Simulation summary

formula; space group; system; theory; remark; result
gaseous GaCl(NMe2); -; name: chloro(dimethylamido)gallium; G0W0@ωB97X-D3(BJ)//ωB97X-D3(BJ); not checked against measurements; "electron binding energy of occupied level 7, numbered downward from the highest with degenerate levels taken together 13.4 eV; electron binding energy of occupied level 8, numbered downward from the highest with degenerate levels taken together 13.7 eV; electron binding energy of occupied level 9, numbered downward from the highest with degenerate levels taken together 14.1 eV; electron binding energy of occupied level 10, numbered downward from the highest with degenerate levels taken together 14.2 eV; electron binding energy of occupied level 11, numbered downward from the highest with degenerate levels taken together 15.4 eV; electron binding energy of occupied level 12, numbered downward from the highest with degenerate levels taken together 15.7 eV"
a rearranged form of hydroxylated tetragonal SrTiO3(001), SrO-ended, with OH that bridge two Sr and lattice OH, after adsorbing 1.7 HCl per nm²; -; 1.21 nm² cell; r2SCAN+rVV10; a rebuilt layer, which a real surface needn't reach; "initial-state mean Bader charge of the surface oxygen atoms that go on to bond 1 added H -1.33 e; mean atoms-in-molecules (AIM) Bader charge after the modification for surface O having 1 added H in its coordination shell -1.26 e; ⟨d(O–Sr)⟩ of the intact back bonds before modification for surface O bonded to 1 of the added H atoms 2.533 Å; final mean length of surviving O–Sr back bonds at surface O coordinated by 1 added H 2.619 Å"
regular Si-Si bond near the SiO2/Si0.75Ge0.25(001) interface with Si0.75Ge0.25 strained to Si; -; 1.5 Å into the Si0.75Ge0.25 from interface 1, total charge 0, reaction: Si-Si + H2O → Si-OH + H-Si; r2SCAN+rVV10 + transition-state theory with a kT/h prefactor; "one path at one site in one model; a route with other bond changes is lower; HSE06 and r2SCAN have different tops; not checked against measurements"; "order of magnitude, log10(k/s⁻¹), of the forward rate with zero-point vibrational energy correction at 125 °C -26.1; order of magnitude, log10(k/s⁻¹), of the forward rate with zero-point vibrational energy correction at 400 °C -10.0; log10(k_reverse [s⁻¹]) at 125 °C, incl. ZPE -27.8; log10(k_reverse [s⁻¹]) at 400 °C, incl. ZPE -11.0"
gaseous LaCl3(NMe3); -; name: trichloro(trimethylamine)lanthanum; G0W0@ωB97X-D3(BJ)//ωB97X-D3(BJ); not checked against measurements; "electron binding energy of occupied level 13, numbered downward from the highest with degenerate levels taken together 22.8 eV; electron binding energy of occupied level 14, numbered downward from the highest with degenerate levels taken together 23.3 eV; electron binding energy of occupied level 15, numbered downward from the highest with degenerate levels taken together 24.3 eV; electron binding energy of occupied level 16, numbered downward from the highest with degenerate levels taken together 26.3 eV; electron binding energy of occupied level 17, numbered downward from the highest with degenerate levels taken together 26.7 eV; electron binding energy of occupied level 18, numbered downward from the highest with degenerate levels taken together 30.2 eV"
metal-insulator-metal structure with Pt(111) electrodes and an amorphous HfO2 dielectric; -; "Hf atom (bonded to 6 O at 2.04 to 2.50 Å and 1 N at 2.22 Å; bonded to the added N; 3.0 Å into the amorphous HfO2 from the electrode's outer plane) at interstitial N (0.9 Å outside the electrode's outer plane) in a stack"; LAK ΔSCF on r2SCAN geometries; "atoms' shifts narrowly missed their lab check; one small model of the interface; the stack has a lower, rebuilt form; the frozen core made Hf's shifts 21% too large in test molecules"; Hf 4f core-level shift (CLS) referenced to the same atom in the defect-free cell -0.28 eV
amorphous-phase LaAlO3; -; reaction Al-O + NH3 → Al-NH2 + H-O of one molecule with one Al-O bond, at a representative 1.81 Å Al–O bond, attacked Al coordinated by 4 O, leaving O by 2 Al and 2 La at 94°, 97° and 158° to the bond; transition-state theory on r2SCAN+rVV10; "not checked against measurements; a learned potential made the glass; other bonds change too; may be several orders of magnitude too high; the search is unsure in glasses with a metal; rough, as the saddle's unstable mode wasn't resolved; the attacked bond doesn't fully break; no tunnelling or back reaction"; log10 of the rate in s⁻¹, normalized per bond, at the equilibrium gas loading for 1 bar and 25 °C -32.4
V_N + 2F defect close to the interface of Si3N4 on the polar faces of GaN; -; 1.4 Å into the GaN from its (0001) gallium-face interface with Si3N4 (interface 1); r²SCAN; "one site in one model; the defect moves or rebonds away from this site; not checked against measurements"; "reaction energy ΔE of passivation by atom exchange with F2 molecules, for a Fermi level in the middle of the GaN band gap (ΔE < 0 if exothermic) -7.53 eV; passivation reaction energy (negative if exothermic) from 2 HF, releasing H2 (Fermi level at mid-gap of GaN) -1.90 eV"
amorphous Ga-Zn oxide (Ga:Zn = 1:5); -; O atom (bonded to 4 Zn at 1.94 to 1.97 Å), defect-free, quenched sample 7; r²SCAN; "such values missed their lab check; a learned potential made the glass"; "C_Q(¹⁷O) 1.62 MHz; EFG asymmetry parameter η 0.60"
oxygen vacancy in amorphous In–Hf–Zn–O (In:Hf:Zn = 3:1:2); -; -; HSE06; "a learned potential made the glass; not checked against measurements"; σ over sites of the lowest single-hop barrier for vacancy migration, charge +2 0.29 eV
amorphous In-Zn-O with In:Zn = 1:3; -; "O atom (bonded to 4 Zn; 2.95 Å from the defect) at an O vacancy holding two H (charge +2; as one H on metal and a hydroxyl; the missing O was bonded to 4 Zn; nearest metals Zn at 1.9 Å, Zn at 1.9 Å, Zn at 2.1 Å, Zn at 3.2 Å and Zn at 3.4 Å)"; LAK on r2SCAN geometries; "such values missed their lab check; a learned potential made the glass"; C_Q(¹⁷O) 1.86 MHz
4H-SiC; P63mc; C on Si's site next to C on Si's site, 4H polytype, charge +1, spin 1/2, on the quasi-cubic site of Si and the quasi-cubic site of Si, about C1 symmetry, nucleus: Si with 4 C at 1.86 to 1.91 Å, 1.91 Å from the atom with the most spin; PBEsol on HSE06 geometries; the isotropic part lacks core polarization; "isotropic hyperfine constant a(²⁹Si) 22.9 MHz; b(²⁹Si) (A∥ = a + 2b) 1.16 MHz"
HfO2; Pca21; N on O's site next to Ti on Hf's site, charge 0, spin 1/2, on the O site with 3 Hf at a mean 2.10 Å, about C1 symmetry, nucleus: Hf with 6 O at 2.02 to 2.26 Å and 1 N at 2.26 Å, 2.26 Å from the atom with the most spin; r2SCAN on HSE06 geometries; "hardly checked against measurements for such a metal; this charge is never the stable one; the electron may be partly the host's own; the isotropic part lacks core polarization"; "isotropic component of the ¹⁷⁷Hf hyperfine tensor -16.5 MHz; ¹⁷⁷Hf dipolar HFC A_dip (A∥ = A_iso + 2A_dip) -0.55 MHz"
Ta substituting for Si at the Σ11 (113)[1-10] symmetric tilt grain boundary in fluorite NiSi2; -; one solute atom per 0.72 nm²; r²SCAN; "not checked against measurements; the cut leaves faces that lie above the crystal's plain ones"; "change in Griffith work of interfacial separation per solute atom (Rice-Wang, negative if embrittling), solute at the energetically preferred site on either fracture surface 1.60 eV; W_sep(segregated) − W_sep(clean), solute at the lowest-energy site on either fracture surface 0.36 J/m^2; free-surface segregation energy from its most stable form, off the lattice sites beside an empty Si site, in bulk NiSi2 (negative if bound) (solute at its most stable site on either fracture surface) 0.02 eV"
(110) face of bare tantalum; -; ordered monolayer of the carboxylic acid C8H8O2 (R-COOH → RCOO* + ½ H2, R = benzyl), 2-molecule cell, 5.21 molecules/nm²; rev-vdW-DF2; "this kind of calculation missed its lab check; such tilts were far too large; a carboxylate has bent over, and binds through its carbon too"; average inclination of the tails to the substrate normal 25.5 degrees
Al–ligand bond scission in adsorbed Al(N(CH3)2)3Cl yielding surface-bound Al(N(CH3)2)2Cl and N(CH3)2 fragments on Al/Ru-terminated RuAl(110); -; -; rev-vdW-DF2; this method puts whole depositions too far uphill; ΔrE for separately adsorbed species -0.45 eV
isolated Al adatom at the B-type step (triangular microfacet) on Ir(111); -; -; transition-state theory on RPBE with r2SCAN+rVV10's prefactor; the same calculation in r2SCAN+rVV10 missed its lab check on barriers; "per-path rate constant for interlayer hopping down the step at 25 °C 6.6e+07 s⁻¹; per-path rate constant for interlayer hopping down the step at 100 °C 6e+08 s⁻¹; per-path rate constant for interlayer hopping down the step at 250 °C 7.3e+09 s⁻¹; per-path rate constant for interlayer hopping down the step at 400 °C 3e+10 s⁻¹"